Computed values

H2S adsorbed on Si(111), with one F on each top Si atom, coverage 0.87 per nm², intact
functional: r2SCAN+rVV10
remark: an idealized termination
deformation energy of the surface: 0.13 eV
energy cost of distorting the adsorbate from its free geometry to its adsorbed geometry: 0.00 eV
adsorbate-surface interaction energy relative to the deformed fragments: -0.31 eV
nonlocal dispersion contribution to the adsorption energy: -0.14 eV
change in zero-point vibrational energy on adsorption: 0.06 eV
maximum adsorbate vibrational wavenumber (harmonic approximation): 2707 cm-1

SiMe3(NHSiMe3) adsorbed on amorphous HfO2 with 6.7 OH per nm², adsorbed as the whole molecule, 0.84 per square nanometre
functional: r2SCAN+rVV10
remark: one small patch, and a learned potential made the glass
deformation energy of the surface: 0.09 eV
energy cost of distorting the adsorbate from its free geometry to its adsorbed geometry: 0.06 eV
adsorbate-surface interaction energy relative to the deformed fragments: -1.25 eV
nonlocal dispersion contribution to the adsorption energy: -0.61 eV